{"formula": "WMo2Se3Te3", "case": "2D sheet", "xc": "DFT-r2SCAN", "remark": "doubtful", "electron affinity χ [eV]": 3.71}
{"formula": "monoclinic PtNi2(0 1 0)", "sg": "C2/m", "case": "d_slab = 5.5 Å", "xc": "DFT-r2SCAN", "E_vac − EF [eV]": 5.10}
{"formula": "hexagonal Ca4OCl6", "sg": "P63mc", "case": "N at the O position, on 1 of 4 sublattice sites", "xc": "DFT-r2SCAN", "lattice parameter a [Å]": 9.066, "unit-cell parameter c [Å]": 6.869, "mean distance between the dopant and its 4 nearest neighbours [Å]": 2.295, "atomic volume change ΔΩ/Ω0 [%]": 0.526}
{"formula": "trigonal MgHgTe2(11-20)", "sg": "P3m1", "case": "d_slab = 6.9 Å", "xc": "DFT-HSE06", "calculated electronic band gap [eV]": 2.35}
{"formula": "GaSe2", "sg": "P-1", "case": "sheet, 1 layer", "xc": "rVV10", "electron affinity χ [eV]": 4.18}
{"formula": "trigonal KFeMo2O8", "sg": "P-3", "xc": "r2SCAN+rVV10", "maximum spin magnetic moment on a single atom [μB]": 4.068}
{"formula": "tetragonal BaPt4B4(0 0 1)", "sg": "I4/m", "case": "d_slab = 7.0 Å", "xc": "DFT-HSE06", "remark": "doubtful: it includes the strain energy of another functional's geometry", "E_surf [J m-2]": 1.37}
{"formula": "monoclinic Na2MnGeO4", "sg": "Pc", "xc": "DFT-HSE06", "calculated largest energy gap near the Fermi level [eV]": 2.993, "calculated highest occupied to lowest unoccupied eigenvalue gap [eV]": 2.993, "maximum spin magnetic moment on a single atom [μB]": 4.253}